dimerized Si0.5Ge0.5(100)-(2×1) with all dimer atoms singly capped by hydrogen, etch step H(g) → H (on the site's neighbour Si), with the surface's Ge-Si parted (the first reaction of H• near the Si-Si back bond of (*GeH)(*Si)2SiH), near the site: one Si that starts bonded to Si at 2.35, Ge at 2.38, Ge at 2.40 and Ge at 2.41 Å, 1.22 nm² cell by r2SCAN+rVV10 (remark: one random arrangement of the alloy) -> zero-point energy correction to the reaction energy relative to the separated reactants 0.18 eV
single layer of NbOI2-type TiOI2, with the ferroelectric distortion removed, cell fully relaxed by LDA (remark: not checked against measurements; rough, as the gap is nearly or fully closed; the gap closes away from the polar form, so it's sensitive to the k-mesh) -> E_rel (reference: polar structure) 1.48 meV per 8-atom cell
amorphous Ga-Zn oxide (Ga:Zn = 2:1), O atom (bonded to 1 Ga and 2 Zn; 3.45 Å from the defect) at an O vacancy with one H 3.5 Å away (charge -1; as H on metal; the missing O was bonded to 2 Ga and 1 Zn; the metals nearest to the vacant site are Ga at 1.3 Å, Ga at 1.8 Å, Zn at 2.1 Å, Ga at 3.2 Å and Ga at 3.5 Å) by HSE06 on r2SCAN geometries (remark: such values missed their lab check; a learned potential made the glass; metals trap two of the electrons; the sign means little, as η is near 1) -> ¹⁷O quadrupolar coupling constant C_Q 4.06 MHz
(101) face of alpha-cristobalite SiO2 carrying 4.9 hydroxyls per square nanometre as single silanols, C atom (in a molecule with no bond to the surface; bonded to H, 2 C and Hf; one of 10 alike) of intact adsorbed HfCp2Me2, coverage = 0.61/nm2 by HSE06 ΔSCF on r2SCAN+rVV10 geometries (remark: its lab check passed, but had no case like this) -> C 1s BE (vs. E_vac of the adsorbate-free surface, one-point calibration to experiment) 289.83 eV
N-doped Pca2₁ HfO2 with N substituting on 3.12% of the anion sublattice and compensating O vacancies on 1.56% of O sites, coherent with the polar phase's (001) plane at 0% biaxial strain, in its own energetically preferred orientation, Hf32O61N2 simulation cell by HSE06 on r2SCAN+rVV10 geometries (remark: not checked against measurements) -> calculated E_gap (counting any defect levels) 4.80 eV
hydroxylated (0001) surface of α-Al2O3 with a bridging OH density of 15.3 nm⁻², surface O atom (bonded to H and 2 Al, and to Ni of the adsorbate; donating 2 H bonds to O; 0.1 Å above the adsorbate-free surface's top heavy atom) beside the adsorbed product of the step Ni(CO)4 → Ni(CO)3* + CO, coverage = 0.73/nm2 by PBEsol ΔSCF on r2SCAN+rVV10 geometries (remark: its lab check passed, but had no case like this; the product may have lower forms) -> O 1s BE (vs. E_vac of the adsorbate-free surface, one-point calibration to experiment) 535.85 eV, O 1s chemical shift referenced to the substrate's own O 1s line 1.51 eV
CdTe:Cu (F-43m, N_Cu = 4.5×10²⁰ cm⁻³, 3.12% of Cd sites), ordered neutral dopants, r2SCAN+rVV10 lattice parameters of the pristine host, spin-orbit coupling neglected by r²SCAN (remark: the same calculation in HSE06 missed its lab check) -> optical bandgap increase with E_F lowered rigidly in the undoped host bands to give the same hole count 0.247 eV, hole optical mass from rigid-band filling of the pure host to the same carrier concentration 0.614 m0, unscreened plasma energy of the undoped host in the rigid-band approximation at the same hole concentration 1.01 eV
Si (Fd-3m), interstitial He at the 30° Shockley partial, Burgers vector 1/6⟨112⟩, line along ⟨110⟩, glide plane (111), core structure: glide set, with its core atoms paired along the line, one defect per 15.4 Å of line by r²SCAN -> shortest interatomic distance to He at the core in charge state 0 2.61 angstrom, Löwdin charge on He at the dislocation core in charge state 0 0.03 e, separation between the most favourable binding site and the centre of the dislocation core in charge state 0 0.4 angstrom, ΔV/V (Voronoi) of its most favorable site in the clean core (q = 0) 4.7 %
hydroxylated monoclinic (-111) HfO2 with surface densities of 2.3 × 10¹⁴ cm⁻² terminal OH, 2.3 × 10¹⁴ cm⁻² bridging OH and 2.3 × 10¹⁴ cm⁻² H2O, Zr atom (in C9H17N2Zr; bonded to 2 N and 5 C, and to 2 O of the surface) of the adsorbed product of the step O-H* + ZrCp(NMe2)3 → O-Zr(C5H5)(NMe2)2* + HNMe2, coverage = 0.76/nm2 by HSE06 ΔSCF on r2SCAN+rVV10 geometries (remark: not checked against measurements; the product may have lower forms; less sure for a transition metal in a compound) -> zirconium 3d5/2 core-level binding-energy shift relative to gas-phase CpZr(NMe2)3 Zr bonded to 3 N and 5 C 0.04 eV
hydroxylated β-Ga2O3 substrate, (010) face, OH site density 5.8 nm^-2 (terminal) and 5.8 nm^-2 (bridging), reaction O-Sn(OMe)3* + H2O → O-Sn(OH)(OMe)2* + MeOH (co-reactant's ligand exchange; following O-H* + Sn(OMe)4 → O-Sn(OMe)3* + MeOH; the grafted Sn is bonded to two O and one OH of the surface), slab model with a 1.37 nm² lateral cell by transition-state theory on ωB97M-V//r2SCAN+rVV10 (remark: r2SCAN+rVV10 missed its lab check on barriers) -> log10 of the reaction rate per free site in s⁻¹ from the gas at 1 Torr and 100 °C -6.5, log10 of the reaction rate per free site in s⁻¹ from the gas at 1 Torr and 200 °C -4.8, log10 of the reaction rate per free site in s⁻¹ from the gas at 1 Torr and 300 °C -3.7, log10 of the reaction rate per free site in s⁻¹ from the gas at 1 Torr and 400 °C -2.9, log k (base 10, s⁻¹) referenced to the adsorbed state, T = 100 °C -3.7, log k (base 10, s⁻¹) referenced to the adsorbed state, T = 200 °C -0.3
clean Ni(111) slab, etch step CH3Cl(g) → CH3 (on 3 Ni) + Cl (on 3 Ni) (CH3Cl breaking its C-Cl bond), periodic surface cell, 0.83 nm² in area by rev-vdW-DF2//r2SCAN+rVV10 (remark: not checked against measurements) -> initial-state adsorption energy E_ads (negative values indicate binding) -0.47 eV, reaction energy from the separated reactants to the product -1.87 eV
Ni3Si (Pm-3m), Re migration by the vacancy mechanism, on Ni's site, paired with a vacancy of Ni by PBEsol on r2SCAN geometries (remark: the same calculation in r2SCAN missed its lab check) -> activation energy of diffusion at a fixed vacancy concentration 0.98 eV
a-SiOCN containing 11 at.% H (Si40O40N18C10H14 cell), reaction Si-N + HBr → Si-Br + H-N of one molecule with one Si-N bond, for a representative 1.74 Å Si–N bond, attacked Si coordinated by 3 O and 1 N, leaving N by 1 H and 2 Si at 107° and 139° to the bond by r2SCAN on r2SCAN+rVV10 geometries (remark: not checked against measurements; the glass is a bond-switching model) -> energy of the pre-reaction complex relative to the gas-phase molecule and the bare glass -0.14 eV
clean TiN(100) slab, F atom (bonded to C) of intact adsorbed CF, coverage = 0.86/nm2 by r2SCAN ΔSCF on r2SCAN+rVV10 geometries (remark: its lab check passed, but had no case like this; at best metastable, as a reacted form is lower) -> BE(F 1s) relative to the Fermi edge with single-line experimental calibration 685.53 eV
neutral Hf atom interacting with a neutral Hg atom in vacuum, lowest-energy state found, separate α and β spatial orbitals by scalar-relativistic CCSD(T) (remark: unlike r2SCAN's) -> net number of unpaired spins at a separation of 1.8 Å 2, net number of unpaired spins at a separation of 2 Å 2
bare Ag(111), ordered monolayer of the phosphonic acid C11H25O3P (R-PO(OH)2 → RPO3H* + ½ H2, R = undecyl), 3.97 molecules per nm², 2 per cell by optB88-vdW on rev-vdW-DF2 geometries (remark: not checked against measurements) -> reaction energy per molecule relative to the uncoated surface and gas-phase molecules (negative = favorable) -2.47 eV
6-layer stack of BN in Ab Bc Ab Bc Ca Ab stacking, site order: bottom to top, uppercase = anion by HSE06 on r2SCAN+rVV10 geometries (remark: not checked against measurements) -> contribution of layer 5 from the bottom to the conduction band minimum 39 %, contribution of layer 6 from the bottom to the conduction band minimum 29 %
RuSi (Pm-3m), In migration by the vacancy mechanism, on Si's site, paired with a vacancy of Si by r²SCAN (remark: not checked against measurements; activation energies built on it missed their lab check) -> activation energy for migration in three dimensions 2.44 eV, highest transition-state energy among the impurity hops, referenced to the ground-state impurity–vacancy complex 2.44 eV
cubic Mo (Im-3m), substitutional Al-Ti pair (both on Mo sites), 108-site supercell, 5.23 Å apart on lattice sites 5.23 Å apart, no shared host neighbours by RPBE on rescaled r2SCAN geometries (remark: the same calculation in r2SCAN missed its lab check on indium's pairs in Cu and Ag) -> binding energy E_b (positive values indicate an attractive interaction) -0.011 eV
H solute diffusion in the bcc W lattice by r²SCAN (remark: this method missed its lab check) -> relative energy of substitutional H, referenced to the most stable H state there 2.30 eV, energy of H in the interstitial position above its ground-state configuration there 0.00 eV
gas-phase abstraction ScCp2Cl + SiCl3 → ScCp2 + SiCl4 by transition-state theory with Eckart tunneling on ωB97M-V//ωB97X-D3(BJ) (remark: not checked against measurements; in ωB97M-V at 300 °C it's limited by the products' separation, so only an upper bound; overstated, as the saddle lies below the reactants) -> log10 per-collision reaction probability (HPL, 100 °C) -3.3, log10 per-collision reaction probability (HPL, 200 °C) -2.9, log10 per-collision reaction probability (HPL, 300 °C) -2.8, log10 per-collision reaction probability (HPL, 400 °C) -3.2
solid Fe(C6H12NS2)3 (C6H12NS2 has SMILES CCN(C(=S)[S-])C(C)C), molecular crystal, sp. gr. P21/c, Z(primitive) = 4 by rev-vdW-DF2 -> ρ 1.429 g/cm^3, lattice repeat distance along the unique axis 10.083 angstrom
borophosphosilicate glass (Si28B6P4O75, B:P:Si = 3:2:14), reaction P=O + H2 → P(H)-OH of one molecule with one P=O bond, lowest obtained in a survey of bonds of the same type by r2SCAN on r2SCAN+rVV10 geometries (remark: barely checked against measurements; the glass is a bond-switching model; probably about 0.2 eV too low, to judge by coupled cluster on molecules) -> TS energy (relative to the isolated molecule and bare glass) 1.54 eV
shorted FeCAP made of (001)-oriented Pca21 Hf0.5Zr0.5O2 and (111)-oriented, titanium-terminated TiN electrodes, 8 cation planes thick, ordered alloy, rock-salt TiN strained to fit the film, abrupt single-domain model, polarization counted from cubic fluorite, with 1/2 O removed and 1/2 N added for each outermost cation at its top interface, at the bottom electrode by LDA on r2SCAN+rVV10 geometries (remark: the same calculation in r2SCAN+rVV10 missed its lab check; includes any change in the interface's bonding) -> ΔΦ_B for electrons (P away from electrode − P toward electrode) 0.51 eV
gaseous AlF3(CO), name: carbonyltrifluoroaluminium by binary-encounter-Bethe (BEB) theory on G0W0 levels//ωB97X-D3(BJ) (remark: this method missed its lab check) -> peak electron-impact TICS 8.25 Å²
amorphous mixed oxide of indium, gallium and zinc in the atomic proportions 1:2:1, O atom (bonded to 1 In, 1 Ga and 2 Zn; 3.00 Å from the defect) at an O vacancy (charge 0; the missing O was bonded to 2 In and 1 Ga; nearest metals Zn at 1.5 Å, Ga at 1.8 Å, In at 2.2 Å, In at 2.4 Å and In at 3.7 Å) by HSE06 on r2SCAN geometries (remark: such values missed their lab check; a learned potential made the glass) -> ¹⁷O quadrupolar coupling constant C_Q 3.29 MHz
cubic NiSi2 (Fm-3m), hafnium diffusion via vacancies, on the Ni sublattice, in a pair with one Ni vacancy by r²SCAN (remark: not checked against measurements; activation energies built on it missed their lab check) -> activation energy for migration in three dimensions 3.41 eV, highest transition-state energy among the impurity hops, referenced to the ground-state impurity–vacancy complex 3.41 eV
the reaction CH3C* → CH3* + C* on Mo/Si-terminated tetragonal MoSi2(110) by optB88-vdW//rev-vdW-DF2 (remark: the same calculation in rev-vdW-DF2 missed its lab check) -> barrier height from the adsorbed reactant to the transition state 1.84 eV
reaction Rh(acac)(CO)2* + O* → Rh(acac)(CO)* + CO2* on Rh(100), acac: acetylacetonate by rev-vdW-DF2 (remark: this method puts whole depositions too far uphill) -> ΔE_r (each adsorbed species calculated separately) 0.59 eV
hydroxylated wurtzite ZnO(0001) with 5.6 bridging OH/nm², reaction O-H* + ZrCp(NMe2)3 → O-Zr(C5H5)(NMe2)2* + HNMe2 (first ligand exchange), slab model with a 1.08 nm² lateral cell by rev-vdW-DF2//r2SCAN+rVV10 (remark: r2SCAN+rVV10 missed its lab check on barriers; other bonds change too; the path ends above the lowest product, and the step's own rise may be far lower; the polar slab has an unscreened field) -> E_a,overall incl. desorption (largest energy increase from any state to a later one) 0.32 eV
hexagonal TaN (P-6m2), P_i, most stable site, P takes a site of N and pushes that atom out, P next to 1 N and 6 Ta, host N displaced off the lattice sites by r²SCAN -> net Bader charge of phosphorus -1.03 e, Bader atomic volume of phosphorus 13.3 Å³
o-phase Hf0.5Zr0.5O2(100) on an amorphous SiO2 layer, interstitial H (charge -1; 4.2 Å into the orthorhombic Hf0.5Zr0.5O2 from the interface; nearest its centre are H at 0.0 Å, Zr at 1.9 Å and Hf at 2.0 Å) in a stack by PBEsol on HSE06 geometries (remark: atoms' shifts narrowly missed their lab check; one small model of the interface; the alloy is an ordered stand-in) -> defect-induced initial-state Zr 3d core-level shift for one atom 1.9 Å from the defect center -0.32 eV, defect-induced initial-state Hf 4f core-level shift for one atom 2.0 Å from the defect center -0.17 eV, defect-induced initial-state O 1s core-level shift for one atom 2.1 Å from the defect center -0.10 eV, defect-induced O 1s core-level binding energy shift (initial-state approximation, mean of 2 atoms at 2.2 Å from the defect centre) -0.20 eV, defect-induced O 1s BE shift without final-state effects (one atom 2.3 Å from the defect center, lower signed value of the 2 site types there) -0.09 eV, initial-state O 1s core-level shift (CLS) in binding energy due to the defect for a single atom at 2.3 Å from its centre (higher in value of 2 inequivalent sites there) 0.17 eV